Simulation summary

r²SCAN run on cubic W (tungsten) in No. 229, unsupported 3.01-nm-thick nanosheet with (100) faces, made, 19-atomic-layer film with current flowing along [011] at 300 K (remark: not checked against measurements) finished: ballistic conductance per width (Fermi level shifted by -0.2 eV) = 23.9 G₀/nm, ballistic conductance per width (Fermi level shifted by -0.1 eV) = 24.5 G₀/nm, ballistic conductance per width (Fermi level shifted by +0.1 eV) = 24.9 G₀/nm, ballistic conductance per width (Fermi level shifted by +0.2 eV) = 23.4 G₀/nm
GGA-PBEsol run on Ir on Au(110) in pseudomorphic registry (remark: the same calculation in r2SCAN+rVV10 missed its lab check on wetting; two layers have merged into one denser, buckled layer; includes a change of the substrate itself; a form with a torn or sheared substrate is lower) finished: energy per atom to add monolayer 2 from the unstrained bulk metal = -0.05 eV
r²SCAN run on tetragonal P42/nmc Hf0.5Zr0.5O2 with Zn substituting 3.12% of the cation sites and charge-compensating vacancies on 1.56% of the O sites, in-plane cell vectors of the polar phase's (001) plane scaled by +2% biaxial strain, own orientation of lowest energy, one special quasi-random Zr16Hf15ZnO63 cell (remark: the same calculation in r2SCAN+rVV10 missed its lab check; the tetragonal cell is distorted, and is tetragonal only on average; linear only in small fields; functionals disagree widely) finished: mean static permittivity (at fixed strain) = 37.2, static permittivity normal to the film (at fixed strain, with its fourfold axis in the film's plane) = 39.7, lowest principal static permittivity (at fixed strain) = 18.3, middle principal static permittivity (at fixed strain) = 39.4, highest principal static permittivity (at fixed strain) = 53.8
HSE06 (partly with r2SCAN force constants) + T-matrix and Boltzmann transport run on 4H-silicon carbide in No. 186, B substitutional on Si, 4H polytype, Si(h) site, q = -1, no phonon-carrier scattering, directionally averaged (remark: the same calculation in r2SCAN missed its lab check on dopants that give free carriers; the defect's scattering is probably a little low) finished: threshold defect concentration (lowering the lattice thermal conductivity at 300 K by 10%) = 5.1e+19 cm⁻³, threshold defect concentration (lowering the lattice thermal conductivity at 300 K by 50%) = 9.4e+20 cm⁻³
HSE06 on r2SCAN geometries run on amorphous oxide of In and Ga in the atomic ratio 1:5, O atom (bonded to 3 Ga; 2.52 Å from the defect) at an O vacancy (charge 0; the missing O was bonded to 4 Ga; nearest metals Ga at 1.3 Å, Ga at 1.6 Å, Ga at 2.3 Å, Ga at 2.3 Å and Ga at 3.4 Å) (remark: such values missed their lab check; a learned potential made the glass) finished: quadrupole coupling C_Q of ¹⁷O = 6.17 MHz
transition-state theory on optB88-vdW//r2SCAN+rVV10 run on amorphous HfO2 with 6.7 OH/nm², reaction O-H* + AlMe2(OiPr) → O-AlMe2* + iPrOH (AlMe2(OiPr) = isopropoxodimethylaluminium), in-plane cell area 1.19 nm², pressure of the gas 10 Pa (remark: r2SCAN+rVV10 missed its lab check on sticking probabilities; one patch of a glass that a learned potential made) finished: log10 of the reaction probability per collision (250 °C) = 0.0
HSE06 on r2SCAN geometries run on amorphous oxide with a metal composition of In:Ga:Zn = 1:2:1, Zn atom (bonded to 4 O; to 5 O without the defect; 2.57 Å from the defect) at an O vacancy (charge 0; the missing O was bonded to 1 In, 2 Ga and 1 Zn; nearest metals Ga at 1.6 Å, In at 1.7 Å, Ga at 2.5 Å, Zn at 2.6 Å and In at 3.8 Å) (remark: such values missed their lab check; a learned potential made the glass; the sign means little, as η is near 1) finished: quadrupole coupling C_Q of ⁶⁷Zn = -13.6 MHz
transition-state theory on HSE06-D3(BJ)//r2SCAN+rVV10 run on otherwise hydrogen-covered silicon (110) surface, reaction GeH3CH3(g) → GeH2CH3* + H* (dissociative adsorption) at two bonded surface atoms (bare Si and bare Si), 1.25 nm² supercell (remark: r2SCAN+rVV10 missed its lab check on barriers) finished: log10 of the rate of crossing the barrier in s⁻¹ (from the gas at 1 Torr, per free site, 400 °C) = 2.9, log10 of the rate of crossing the barrier in s⁻¹ (from the gas at 1 Torr, per free site, 600 °C) = 2.7, log10 of the rate of crossing the barrier in s⁻¹ (from the gas at 1 Torr, per free site, 800 °C) = 2.5, log10 of the rate of crossing the barrier in s⁻¹ (from the gas at 1 Torr, per free site, 1000 °C) = 2.5, log10 of the rate constant of crossing the barrier in s⁻¹ (from the adsorbed state, 400 °C) = 9.4, log10 of the rate constant of crossing the barrier in s⁻¹ (from the adsorbed state, 600 °C) = 10.1
r2SCAN+rVV10 run on rock salt AlN with Zn on 16.7% of the cation sites and Si on 16.7% of the cation sites, stress-free, one quasi-random Al32Zn8Si8N48 cell finished: mean Bader charge of Al = 2.54 e, mean Bader charge of Si = 3.14 e, mean Bader charge of Zn = 1.22 e, mean Bader charge of N = -2.42 e
r²SCAN run on amorphous In-Ga-Zn oxide (In:Ga:Zn = 3:1:2), Ga atom (neighbours O at 1.89, 1.92, 1.95, 2.00 and 2.11 Å; nearest metal Zn at 2.81 Å; 4.25 Å from the defect) at interstitial H (charge 0; as H on metal; nearest metals Zn at 1.7 Å, Zn at 1.9 Å, Zn at 2.7 Å, In at 3.0 Å and Zn at 3.1 Å) (remark: a learned potential made the glass; the structure isn't a minimum in HSE06; this form is never the stable one in HSE06) finished: net s spin on the atom (in its PAW sphere) = 0.002 electrons, net p spin on the atom (in its PAW sphere) = 0.003 electrons, net d spin on the atom (in its PAW sphere) = 0.002 electrons
transition-state theory on r2SCAN+rVV10 run on clean Cu(111) surface, reaction [C6H12S]H* + RuO4 → [C6H12S]ORuO2(OH)* at a full inhibitor layer of hexanethiol (bound by HexSH → C6H13S* + ½ H2; 6.1 per nm²), in-plane cell area 1.48 nm², pressure of the gas 10 Pa (remark: not checked against measurements; from a constrained structure, not a true saddle; the top may be a constrained point on the way into the layer; with estimated vibrations) finished: Arrhenius activation energy of the reaction from the adsorbed state (250 °C) = 1.53 eV, log10 of the prefactor of the reaction from the adsorbed state in s⁻¹ (250 °C) = 12.1, log10 of the rate constant of the reaction from the adsorbed state in s⁻¹ (250 °C) = -2.7, log10 of the reaction probability per collision (250 °C) = -11.5
r²SCAN run on amorphous oxide with a metal composition of In:Ga:Zn = 4:2:3, O atom (bonded to 1 In, 1 Ga and 2 Zn; 3.88 Å from the defect) at an O vacancy holding two H (charge 0; as two H on metals; the missing O was bonded to 3 In; nearest metals In at 2.0 Å, In at 2.2 Å, In at 2.3 Å, Ga at 3.0 Å and Zn at 3.1 Å) (remark: such values missed their lab check; a learned potential made the glass) finished: quadrupole coupling C_Q of ¹⁷O = 3.86 MHz, field-gradient asymmetry η = 0.60
r2SCAN+rVV10 run on clean Mo(110) surface, reaction MoOCl4 → MoOCl3* + Cl* at a full inhibitor layer of butylphosphonic acid (bound by BuPO3H2 → PC4H10O3* + ½ H2; 5.9 per nm²), less one molecule per cell,, surface cell area 1.54 nm² (remark: not checked against measurements; a product has no bond to the surface, and might desorb; the inhibitors move aside, over an unknown barrier; the reference layer relaxed to a lower form) finished: reaction energy (from the separated reactants to the adsorbed products) = -2.44 eV
LDA on r2SCAN+rVV10 geometries run on Y_Hf–V_O pair at the 180° (100) DW in polar o-phase Hf0.5Zr0.5O2 (Pca2_1), tetragonal displacement pattern reversed, zero shift between polar layers, layered cation ordering alternating along the c axis, defect pair with q = +1 at (0, 0, 0) and (0.25, -0.25, 0.25) in nonpolar parent coordinates, O site of coordination number 3, areal pair density 1/(51 Å²) on the wall (remark: not checked against measurements; uncorrected for its images' field, which can attract the wall) finished: size of its energy difference between the two domains = 0.007 eV
r2SCAN+rVV10 run on Ti on Mo's site in free-standing monolayer 2H-MoTe2 (remark: a lower bound, as the guest's own compounds aren't counted; not checked against measurements) finished: formation energy when neutral (Mo-rich, with Ti from hcp Ti) = -0.64 eV, formation energy when neutral (Te-rich, with Ti from hcp Ti) = -1.30 eV
ωB97M-V/SMD//B3LYP-D4 run on oxidation of the Si–H bond in the silicon cluster model SiH(SiH3)2–H by aqueous H2O2, with 3 extra water molecules treated explicitly, 1 mol L⁻¹ etchant, oxidation via a multistep mechanism (remark: this method missed its lab check; the change with temperature is unreliable) finished: Gibbs energy barrier at 80 °C (largest rise from the reactants or any minimum reached first) = 155.1 kJ/mol, log10 of the Eyring rate per bond in s⁻¹ (80 °C, 1 mol/L of etchant) = -10.1